{"formula": "PdNiGe", "sg": "P4/nmm", "case": "Ga substituting for Ni, 12.5% Ga", "xc": "DFT-r2SCAN", "density of states N(E) averaged over approximately E_F ± 0.4 eV [states/eV per atom]": 0.407}
{"formula": "ScPbIO₆", "sg": "P312", "case": "neutral interstitial I, cell size N_atoms = 27", "xc": "DFT-r2SCAN", "total magnetization of the cell [Bohr magnetons]": 1, "maximum site-projected spin moment [Bohr magnetons]": 0.228}
{"formula": "PdNiSn4", "sg": "P4/mmm", "case": "(101) surface, 11.0 Å film", "xc": "DFT-PBEsol", "surface energy per unit area [J/m2]": 0.7}
{"formula": "TiAl₂", "sg": "I4₁/amd", "case": "(001) face, 6.0 Å thick film", "xc": "DFT-PBEsol", "E_vac − E_F [eV]": 4.3}
{"formula": "IrRh₅Al₈", "sg": "P2/m", "xc": "DFT-r2SCAN", "density [g/cc]": 7.479, "mean nearest-neighbour distance [Å]": 2.512, "unit-cell edge length a [Å]": 7.149, "unit cell dimension b [Å]": 4.192, "c-axis lattice parameter [Å]": 7.265, "conventional unit-cell parameter β [degrees]": 109.8}
{"formula": "ordered Ga₀.₂Al₀.₈Sb", "sg": "I4̄", "case": "neutral Ga-on-Al antisite, supercell size: 30 atoms, reference: pure elements", "xc": "DFT-HSE06", "remark": "doubtful: it includes the strain energy of another functional's geometry", "E_f [eV]": 0.1}
{"formula": "Pd₂Cu₂Sn", "sg": "C2/m", "xc": "DFT-r2SCAN", "unit-cell edge length a [Å]": 8.141, "unit cell dimension b [Å]": 4.034, "c-axis lattice parameter [Å]": 5.810, "density [g/cc]": 10.33, "mean nearest-neighbour distance [Å]": 2.613, "conventional unit-cell parameter β [degrees]": 129.4}
{"formula": "Hf₂ZrNi", "sg": "P4/mmm", "case": "(110) face, 6.7 Å thick film", "xc": "WC", "density of states N(E) averaged over approximately E_F ± 0.2 eV [states/eV per atom]": 1.267}
{"formula": "CeCoGe₃", "case": "(100)-cut slab, ca. 11 Å thick", "xc": "DFT-HSE06", "density of states N(E) averaged over approximately E_F ± 0.2 eV [states/eV per atom]": 0.460}
{"formula": "ZrRhAs", "sg": "P-62m", "case": "(10-10) surface, 17.2 Å film", "xc": "DFT-HSE06", "calculated VBM–CBM gap [eV]": 0.0}
{"formula": "In3Al3P4Sb2", "sg": "P1", "case": "neutral O interstitial, 24-atom cell", "xc": "AM05", "calculated largest eigenvalue gap in the neighborhood of the Fermi level [eV]": 0.245, "calculated E_LUMO − E_HOMO [eV]": 0.245}
{"formula": "TiPd₂Sn", "case": "(100)-cut slab, approximately 8 Å in thickness, {110}-oriented with respect to the parent tetragonal axes", "xc": "DFT-HSE06", "E_vac − E_F [eV]": 4.4}
{"formula": "rock-salt titanium monocarbide", "xc": "r2SCAN+D3(BJ)-ATM", "density of states N(E) averaged over approximately E_F ± 0.4 eV [states/eV per atom]": 0.125}
{"formula": "Co₄PtNi₂", "sg": "R3m", "case": "(112̄0) face, 5.1 Å thick film", "xc": "EV93", "E_vac − E_F [eV]": 4.0}
{"formula": "Fe₄TiSi₃", "sg": "P4/mmm", "case": "Si-site Sb (site 3 of 3), 1 of 12 replaced", "xc": "MACE-MPA-0 (machine-learned potential)", "substitutional energy [eV]": 2.9}
{"formula": "NaInSb", "sg": "P1", "case": "Sb-site Sn (8-fold site), 1 of 12 replaced", "xc": "DFT-HSE06", "calculated E_LUMO − E_HOMO [eV]": 0.000}
{"formula": "SnPtS₃Te", "sg": "Cm", "xc": "rVV10", "density of states N(E) averaged over approximately E_F ± 0.4 eV [states/eV per atom]": 0.232}
{"formula": "TiNbCAs", "sg": "P6̄m2", "case": "As-site Si (next to 6 Ti), 1 of 8 replaced", "xc": "DFT-r2SCAN", "density of states N(E) averaged over approximately E_F ± 0.4 eV [states/eV per atom]": 0.364}
{"formula": "Y2Sc2AlN5", "sg": "C2/m", "case": "(100) surface, 14.1 Å film", "xc": "WC", "E_vac − E_CBM [eV]": 2.3}
{"formula": "orthorhombic MnAl₆", "case": "Mn-site W, 1 of 4 replaced", "xc": "r2SCAN+rVV10", "density of states N(E) averaged over approximately E_F ± 0.4 eV [states/eV per atom]": 0.353}
{"formula": "Pb₄SnS₄Se", "sg": "Imm2", "case": "(010) face, 8.9 Å thick film", "xc": "DFT-HSE06", "mean nearest-neighbour distance [Å]": 2.811, "slab thickness between the outermost nuclei [Å]": 6.035, "shortest interatomic distance [Å]": 2.705}
{"formula": "Ba₇Al₁₃", "sg": "P3̄m1", "case": "Al-site In (11-fold site), 1 of 26 replaced", "xc": "DFT-r2SCAN", "density of states N(E) averaged over approximately E_F ± 0.4 eV [states/eV per atom]": 0.438}
{"formula": "SrPbH₆", "sg": "R3̄", "xc": "DFT-PBEsol", "optical reflectivity at a wavelength of 589 nm [%]": 35.30, "index of refraction at 589 nm": 3.157, "index of refraction at 193 nm": 1.599, "193 nm extinction coefficient": 2.115}
{"formula": "Na₂ThAg₂Se₄", "sg": "C2/m", "case": "(001) face, 13.9 Å thick film", "xc": "vdW-DF2", "E_vac − E_VBM [eV]": 4.3}
{"formula": "Nb₄VMn₅", "sg": "P4/mmm", "case": "(110) face, 4.2 Å thick film", "xc": "WC", "remark": "doubtful", "net spin moment [Bohr magnetons per atom]": 0.6}
{"formula": "H6InGaN2F6", "sg": "Cm", "xc": "DFT-PBEsol", "volume per atom [Å3/atom]": 10}
{"formula": "Ba₄SrAu", "sg": "P2₁/m", "case": "(010) face, 12.5 Å thick film", "xc": "DFT-r2SCAN", "mean nearest-neighbour distance [Å]": 3.423, "slab thickness between the outermost nuclei [Å]": 12.09, "shortest interatomic distance [Å]": 3.119}
{"formula": "Ge2SnF8", "sg": "C2/m", "case": "O substituting for F (site 3 of 3), 1 in 24", "xc": "DFT-HSE06", "remark": "doubtful: differences from other cells or methods may come from unequal k-meshes, smearings or other settings", "maximum site-projected spin moment [Bohr magnetons]": 0.188}
{"formula": "TiRh₄In₂Ga", "sg": "P4/mmm", "xc": "DFT-r2SCAN", "density of states N(E) averaged over approximately E_F ± 0.4 eV [states/eV per atom]": 0.508}
{"formula": "alpha-Zn₃BPO₇", "xc": "DFT-r2SCAN", "formation energy [eV/atom]": -2.2}
{"formula": "Zr₂TaC₂N", "sg": "P3m1", "xc": "HSE12", "density of states N(E) averaged over approximately E_F ± 0.4 eV [states/eV per atom]": 0.209}
{"formula": "UNiGa5", "sg": "P4/mmm", "case": "neutral Ga-on-Ni antisite, 28-atom cell, from the pure elements", "xc": "DFT-PBEsol", "remark": "not the ground state", "E_f [eV]": 1.8}